LAK on r2SCAN geometries gives an H atom (neighbours Zn at 1.66 Å (which has 3 O), Zn at 1.92 Å (4 O); nearest O at 2.45 and 2.49 Å) at interstitial H (charge -1; as H on metal; nearest metals Zn at 1.7 Å, Zn at 1.9 Å, In at 2.5 Å, Zn at 2.6 Å and Zn at 2.7 Å) in amorphous InZnO_x (In/Zn = 1/5) (remark: such values missed their lab check, which had only other elements; a learned potential made the glass; usually not the lowest form at this charge) a ²H C_Q of 0.061 MHz and an asymmetry η_Q of the quadrupole coupling tensor of 0.13. LAK on r2SCAN geometries gives an H atom (neighbours Zn at 1.65 Å (which has 3 O), Zn at 1.68 Å (4 O); nearest O at 2.56 and 2.68 Å) at an O vacancy holding one H (charge +1; as H on metal; the missing O was bonded to 1 In, 1 Ga and 2 Zn; nearest metals Zn at 1.7 Å, Zn at 1.9 Å, Ga at 2.2 Å, In at 2.5 Å and Zn at 3.1 Å) in low-density amorphous InGaZnO4 (4.75 g/cm³) (remark: such values missed their lab check, which had only other elements; a learned potential made the glass) a ²H C_Q of 0.076 MHz and an asymmetry η_Q of the quadrupole coupling tensor of 0.29. DFT (r2SCAN) predicts that an H atom (of a hydroxyl; nearest O at 0.989 and 1.62 Å; its O has Zn at 1.99 Å (which has 5 O), Zn at 2.00 Å (5 O), Ga at 2.21 Å (5 O)) at interstitial H (charge -1; as a hydroxyl; nearest metals Zn at 2.4 Å, Zn at 2.4 Å, Zn at 2.6 Å, Ga at 2.7 Å and Ga at 2.8 Å) in a-InGaZnO (In:Ga:Zn = 1:3:6) (remark: such values missed their lab check, which had only other elements; a learned potential made the glass; metals trap two of the electrons, and in HSE06 such forms are almost never as stable as charge +1; includes a lasting rearrangement of the glass) has a ²H C_Q of 0.212 MHz and an asymmetry η_Q of the quadrupole coupling tensor of 0.06. HSE06 on r2SCAN geometries gives an H atom (neighbours Ga at 1.57 Å (which has 3 O), Zn at 2.13 Å (3 O); nearest O at 2.52 and 2.53 Å) at an O vacancy holding one H (charge -1; as H on metal; the missing O was bonded to 1 In, 1 Ga and 1 Zn; nearest metals Zn at 1.8 Å, In at 1.8 Å, In at 2.8 Å, In at 2.9 Å and Ga at 3.1 Å) in a-InGaZnO (In:Ga:Zn = 4:2:3) (remark: such values missed their lab check, which had only other elements; a learned potential made the glass; metals trap two of the electrons, and in HSE06 such forms are almost never as stable as charge +1) a ²H C_Q of 0.073 MHz and an asymmetry η_Q of the quadrupole coupling tensor of 0.12. DFT (r2SCAN) predicts that an H atom (neighbours In at 1.81 Å (which has 5 O), In at 2.00 Å (5 O); nearest O at 2.43 and 2.63 Å) at interstitial H (charge -1; as H on metal; nearest metals In at 1.8 Å, In at 2.0 Å, In at 3.0 Å, Ga at 3.0 Å and Zn at 3.2 Å) in amorphous In-Ga-Zn oxide (In:Ga:Zn = 2:1:2) (remark: such values missed their lab check, which had only other elements; a learned potential made the glass; usually not the lowest form at this charge) has a ²H C_Q of 0.042 MHz and an asymmetry η_Q of the quadrupole coupling tensor of 0.70. HSE06 on r2SCAN geometries gives an H atom (of a hydroxyl; nearest O at 0.970 and 1.91 Å; its O has In at 2.08 Å (which has 5 O), In at 2.13 Å (6 O)) at interstitial H (charge +1; as a hydroxyl; nearest metals In at 2.5 Å, In at 2.7 Å, Ga at 2.7 Å, In at 2.8 Å and In at 2.9 Å) in a-InGaZnO (In:Ga:Zn = 10:1:1) (remark: such values missed their lab check, which had only other elements; a learned potential made the glass; includes a lasting rearrangement of the glass) a ²H C_Q of 0.281 MHz and an asymmetry η_Q of the quadrupole coupling tensor of 0.01. HSE06 on r2SCAN geometries predicts that an H atom (neighbours Ga at 1.70 Å (which has 3 O), In at 2.39 Å (5 O); nearest O at 2.66 and 2.84 Å) at an O vacancy holding one H (charge +1; as H on metal; the missing O was bonded to 2 In, 1 Ga and 1 Zn; nearest metals Ga at 2.0 Å, In at 2.3 Å, In at 2.5 Å, Zn at 2.5 Å and In at 3.4 Å) in amorphous In-Ga-Zn oxide (In:Ga:Zn = 5:1:3) (remark: such values missed their lab check, which had only other elements; a learned potential made the glass) has a ²H C_Q of 0.045 MHz and an asymmetry η_Q of the quadrupole coupling tensor of 0.21. HSE06 on r2SCAN geometries gives an H atom (neighbours Ga at 1.59 Å (which has 3 O), Zn at 1.77 Å (3 O); nearest O at 2.73 and 2.84 Å) at an O vacancy holding two H (charge 0; as two H on metals; the missing O was bonded to 2 Ga and 1 Zn; nearest metals Ga at 1.7 Å, Zn at 1.9 Å, Ga at 2.9 Å, Zn at 3.4 Å and Zn at 3.6 Å) in amorphous GaZnO_x (Ga/Zn = 1/5) (remark: such values missed their lab check, which had only other elements; a learned potential made the glass; includes a lasting rearrangement of the glass) a ²H C_Q of 0.093 MHz and an asymmetry η_Q of the quadrupole coupling tensor of 0.15. HSE06 on r2SCAN geometries predicts that an H atom (neighbours Ga at 1.55 Å (which has 3 O); nearest O at 2.57 and 2.66 Å) at an O vacancy holding two H (charge 0; as two H on metals; the missing O was bonded to 1 In, 2 Ga and 1 Zn; nearest metals Ga at 1.8 Å, Ga at 2.1 Å, In at 2.1 Å, Zn at 2.6 Å and Zn at 3.6 Å) in amorphous In-Ga-Zn oxide (In:Ga:Zn = 1:2:1) (remark: such values missed their lab check, which had only other elements; a learned potential made the glass) has a ²H C_Q of 0.080 MHz and an asymmetry η_Q of the quadrupole coupling tensor of 0.02. DFT (r2SCAN) predicts that an H atom (of a hydroxyl; nearest O at 0.968 and 2.79 Å; its O has Zn at 2.09 Å (which has 4 O), In at 2.32 Å (6 O), In at 2.39 Å (5 O)) at interstitial H (charge +1; as a hydroxyl; nearest metals Zn at 2.6 Å, In at 2.7 Å, In at 2.7 Å, In at 2.9 Å and Zn at 2.9 Å) in a-InGaZnO (In:Ga:Zn = 5:1:6) (remark: such values missed their lab check, which had only other elements; a learned potential made the glass) has a ²H C_Q of 0.304 MHz and an asymmetry η_Q of the quadrupole coupling tensor of 0.03. HSE06 on r2SCAN geometries predicts that an H atom (of a hydroxyl; nearest O at 0.982 and 1.73 Å; its O has Ga at 2.04 Å (which has 5 O), In at 2.09 Å (6 O)) at interstitial H (charge +1; as a hydroxyl; nearest metals In at 2.7 Å, Ga at 2.7 Å, In at 2.7 Å, Ga at 2.8 Å and In at 2.9 Å) in amorphous InGaO_x (In/Ga = 1/1) (remark: such values missed their lab check, which had only other elements; a learned potential made the glass; includes a lasting rearrangement of the glass) has a ²H C_Q of 0.235 MHz and an asymmetry η_Q of the quadrupole coupling tensor of 0.05. HSE06 on r2SCAN geometries gives an H atom (of a hydroxyl; nearest O at 0.977 and 2.23 Å; its O has In at 2.20 Å (which has 6 O), In at 2.27 Å (6 O), In at 2.37 Å (5 O)) at interstitial H (charge +1; as a hydroxyl; nearest metals In at 2.5 Å, In at 2.7 Å, In at 2.7 Å, In at 2.9 Å and In at 3.2 Å) in amorphous InGaO_x (In/Ga = 3/1) (remark: such values missed their lab check, which had only other elements; a learned potential made the glass) a ²H C_Q of 0.264 MHz and an asymmetry η_Q of the quadrupole coupling tensor of 0.05.